crystal, space group, case, method, remark, formation energy E_f [eV]
orthorhombic K2AuSb, "Cmcm, No. 63", "neutral potassium self-interstitial (K(i)), 32-atom supercell, referenced to the pure elements", N12, doubtful: it includes the strain energy of another functional's geometry, 1.61
ScZr2InN, P4/mmm, "neutral Sc vacancy, 30-atom cell, from the pure elements", MACE-MPA-0 (machine-learned potential), -, 2.37
rhombohedral KNa2LaCl6, "R3, No. 146", "neutral lanthanum-on-sodium antisite defect (La(Na)) (site 1 of 2), 30-atom supercell, referenced to the pure elements", DFT-LDA, doubtful: it includes the strain energy of another functional's geometry, 1.18
monoclinic Ru2RhCo3Al6, "Pm, No. 6", "neutral aluminum-on-ruthenium antisite defect (Al(Ru)) (site 1 of 2), 36-atom supercell, referenced to the pure elements", hybrid DFT (HSE06), doubtful: it includes the strain energy of another functional's geometry, 1.92
trigonal HfZr3S7Se, "P3m1, No. 156", "neutral selenium-on-sulfur antisite defect (Se(S)) (site 3 of 7), 36-atom supercell, referenced to the pure elements", r2SCAN+D3(BJ), -, 0.48
tetragonal YPt9Ga2, "P4/mmm, No. 123", "neutral platinum vacancy defect (Vac(Pt)) (site 1 of 4), 24-atom supercell, referenced to the pure elements", PET-OMAD-S (machine-learned potential), -, 1.51
IrZnGa4, I4/mcm, "neutral Ga-on-Ir antisite, 24-atom cell, from the pure elements", PET-OMat-S (machine-learned potential), -, 1.63
rhombohedral Sn2Te3, "R-3m, No. 166", "neutral interstitial hydrogen (H(i)), Sn-rich environment, 35 atoms per supercell", hybrid DFT (HSE06), doubtful: it includes the strain energy of another functional's geometry, 0.77
monoclinic H2Ti6O13, "C2/m, No. 12", "neutral oxygen vacancy defect (Vac(O)) (site 4 of 7), 42-atom supercell, referenced to the pure elements", r2SCAN+D3(BJ), doubtful: it includes the strain energy of another functional's geometry, 5.72
trigonal dialuminum triselenide, "P3m1, No. 156", "neutral aluminum self-interstitial (Al(i)), Se-rich environment, 45 atoms per supercell", DFT-LDA, doubtful: it includes the strain energy of another functional's geometry, 3.49
rhombohedral CdAl4P4Se, "R3m, No. 160", "neutral phosphorus-on-aluminum antisite defect (P(Al)) (site 1 of 4), 40-atom supercell, referenced to the pure elements", OFR2, doubtful: it includes the strain energy of another functional's geometry, 3.02
hexagonal Ba4SrGaAl5, "P-6m2, No. 187", "neutral barium vacancy defect (Vac(Ba)) (16-fold site), 44-atom supercell, referenced to the pure elements", DFT (PBEsol), -, 1.62
LaYPd4Al2, P-6m2, "neutral Pd interstitial, 32-atom cell, from the pure elements", vdW-DF3-opt1, doubtful: it includes the strain energy of another functional's geometry, -0.68
trigonal HfPt2S3Se3, "P3m1, No. 156", "neutral selenium vacancy defect (Vac(Se)) (site 1 of 3), 36-atom supercell, referenced to the pure elements", r2SCAN-L, doubtful: it includes the strain energy of another functional's geometry, 1.80
rhombohedral Al7P5As2, "R3m, No. 160", "neutral arsenic vacancy defect (Vac(As)) (site 1 of 2), 56-atom supercell, referenced to the pure elements", vdW-DF-cx, doubtful: it includes the strain energy of another functional's geometry, 3.57
Sr4NiO6, R-3c, "neutral Sr vacancy (6-fold site), 44-atom cell, from the pure elements", DFT (PBEsol), -, 7.04
rhombohedral SrCa8Pd6, "R-3, No. 148", "neutral palladium vacancy defect (Vac(Pd)), 30-atom supercell, referenced to the pure elements", BEEF-vdW, doubtful: it includes the strain energy of another functional's geometry, 1.76
cubic Nb6FeRh, "Pm-3, No. 200", "neutral iron-on-rhodium antisite defect (Fe(Rh)), 32-atom supercell, referenced to the pure elements", OFR2, doubtful: it includes the strain energy of another functional's geometry, 1.21
tetragonal Sc2CoGa, "P4/mmm, No. 123", "neutral gallium vacancy defect (Vac(Ga)), 32-atom supercell, referenced to the pure elements", DFT (r2SCAN), -, 1.91
orthorhombic NbMo5PtAg, "Pmm2, No. 25", "neutral molybdenum vacancy defect (Vac(Mo)) (site 3 of 3), 32-atom supercell, referenced to the pure elements", PET-MAD-S 1.6 (machine-learned potential), -, 2.16
monoclinic SnSi6, "Cm, No. 8", "neutral silicon-on-tin antisite defect (Si(Sn)) (site 1 of 2), Sn-rich environment, 42 atoms per supercell", SevenNet-0 (machine-learned potential), -, -0.74
monoclinic NbMo3S3Se5, "Cm, No. 8", "neutral molybdenum vacancy defect (Vac(Mo)) (next to 2 S and 4 Se), 24-atom supercell, referenced to the pure elements", r2SCAN+rVV10, -, 5.44
monoclinic Hf3Ta4NbC8, "P2/m, No. 10", "neutral tantalum vacancy defect (Vac(Ta)) (site 1 of 3), 32-atom supercell, referenced to the pure elements", BEEF-vdW, doubtful: it includes the strain energy of another functional's geometry, 5.61
trigonal Sc2HfRu3, "P-3m1, No. 164", "neutral ruthenium vacancy defect (Vac(Ru)) (next to 4 Hf and 4 Sc), 36-atom supercell, referenced to the pure elements", PET-MAD-S 1.6 (machine-learned potential), -, 1.52